| formula | symmetry | functional | remark | average electron effective mass [mₑ] |
|---|---|---|---|---|
| monoclinic Na2CoSnO4 | C2/m | DFT-PBE | doubtful | 0.89 |